DFT results

When beta-V2O5 in P2_1/m, #11 is calculated with r²SCAN+rVV10, the ΔEf is -2.49 eV/atom. As measured, V2O5 (Pmmn) has a formation enthalpy of -373 kcal/mol (298 K).
When the sodium calcium oxide Na9Ca3O4 in R-3m, #166 is calculated with DFT-r2SCAN, the net magnetization is 0.00 μB/atom.
We ran r²SCAN+rVV10 on Rb6HCl3 in P3m1, #156 and found that its net magnetization is 0.00 μB/atom.
We ran r²SCAN+rVV10 on the copper zinc sulfide CuZnS2 in P-3m1, #164 and found that its atomic volume is 17.9 A^3/atom.